PBEsol ΔSCF on r²SCAN+rVV10 geometries predicts that a Co atom (bonded to 7 C, and to Hf of the surface) of intact adsorbed CoCp(CO)2 on clean m-HfO<sub>2</sub>(-111) (coverage = 0.76/nm2) (remark: its lab check passed, but had no case like this; its calibration, in a metal, may not carry over; less sure for a transition metal in a compound) has a core-level Co 2p3/2 binding energy (from the vacuum level of the adsorbate-free surface, calibrated to one measured line) of 785.24 eV. PBEsol ΔSCF on r²SCAN+rVV10 geometries gives a surface Co atom (bonded to 9 Co, and to 2 C of the adsorbate; 0.1 Å above the adsorbate-free surface's top heavy atom; one of 2 alike) beside intact adsorbed PhSH on bare Co(0001) (coverage 1.19 per nm²) (remark: its lab check passed, but had no case like this; its calibration, in a metal, may not carry over; at best metastable, as a reacted form is lower; about the mean of a spin-split line) a core-level Co 2p3/2 binding energy (from the Fermi level, calibrated to one measured line) of 778.23 eV. r²SCAN ΔSCF on r²SCAN+rVV10 geometries gives a Co atom (bonded to H and 4 C, and to 3 Mo of the surface) of intact adsorbed dicobalt hexacarbonyl tert-butylacetylene on pristine Mo(110) (coverage = 0.65/nm2) (remark: its lab check passed, but had no case like this; partly dissociated, with a bond stretched by over 18%; its calibration, in a metal, may not carry over; less sure for a transition metal in a compound) a core-level Co 2p3/2 binding energy (from the Fermi level, calibrated to one measured line) of 779.26 eV.